DFT results

| Formula | Space group | Case | Theory | BSE binding energy of the lowest singlet exciton [eV] | First bright exciton energy above S<sub>1</sub> [meV] | Total oscillator strength density of the lowest-lying bright exciton [per nm³] | f<sub>osc</sub> (first bright exciton, optimal polarization) [per nm³] | E(S<sub>1</sub>) − E(T<sub>1</sub>) [meV] |
|---|---|---|---|---|---|---|---|---|
| H<sub>2</sub>NaO<sub>4</sub>P | Fdd2 | gap: HSE06 | the Bethe-Salpeter equation (on r²SCAN's bands) | 1.206 | 0.000 | 0.49 | 1.5 | 269.2 |